{"formula": "cubic NiAg3 (111) surface", "sg": "Pm-3m, cubic", "case": "film thickness 6.8 Å", "xc": "DFT (PBEsol)", "remark": "doubtful", "density of states within about 0.2 eV of the Fermi level [states/eV per atom]": 0.515}
{"formula": "orthorhombic NbMo", "sg": "Cmmm, orthorhombic", "xc": "AM05", "density of states within about 0.2 eV of the Fermi level [states/eV per atom]": 0.599, "mean Fermi velocity [10⁵ m/s]": 7.956}
{"formula": "tetragonal Sr2TiNbO6", "sg": "I4/m, tetragonal", "xc": "DFT (PBE)", "density of states within about 0.2 eV of the Fermi level [states/eV per atom]": 0.227}
{"formula": "tetragonal CrCo2 (100) surface", "sg": "I4/mmm, tetragonal", "case": "film thickness 9.8 Å", "xc": "DFT (PBEsol)", "remark": "doubtful", "density of states within about 0.2 eV of the Fermi level [states/eV per atom]": 1.682}
{"formula": "monoclinic W3Mo (010) surface", "sg": "P21/m, monoclinic", "case": "film thickness 4.4 Å", "xc": "DFT (PBEsol)", "density of states within about 0.2 eV of the Fermi level [states/eV per atom]": 0.998}
{"formula": "tetragonal Ru2CoPtAl4", "sg": "P4/mmm, tetragonal", "xc": "DFT (r2SCAN)", "density of states within about 0.2 eV of the Fermi level [states/eV per atom]": 0.356}
{"formula": "hexagonal MoRu3 (0001) surface", "sg": "P63/mmc, hexagonal", "case": "film thickness 10.7 Å", "xc": "DFT (PBEsol)", "density of states within about 0.2 eV of the Fermi level [states/eV per atom]": 0.905}
{"formula": "HfMoN2", "sg": "P-6m2", "xc": "DFT (PBEsol)", "density of states within about 0.2 eV of the Fermi level [states/eV per atom]": 0.283, "mean Fermi velocity [10⁵ m/s]": 2.382, "shear modulus (Hill average) [GPa]": 196.4, "Young's modulus (Hill average) [GPa]": 487.7, "elastic constant C11 [GPa]": 550.6, "elastic constant C12 [GPa]": 182.1}
{"formula": "Hf3NbC4", "sg": "R-3m", "case": "(11-20) surface, 6.5 Å film", "xc": "DFT (PBE)", "density of states within about 0.2 eV of the Fermi level [states/eV per atom]": 0.378}
{"formula": "trigonal NbWMo (11-20) surface", "sg": "P3m1, trigonal", "case": "film thickness 4.5 Å", "xc": "DFT (PBEsol)", "density of states within about 0.2 eV of the Fermi level [states/eV per atom]": 1.138}
{"formula": "rhombohedral AlTaCSi (11-20) surface", "sg": "R3m, rhombohedral", "case": "film thickness 6.1 Å", "xc": "DFT (PBE)", "density of states within about 0.2 eV of the Fermi level [states/eV per atom]": 0.424}
{"formula": "PtGe2", "sg": "Pnnm", "xc": "optB88-vdW", "density of states within about 0.2 eV of the Fermi level [states/eV per atom]": 0.456}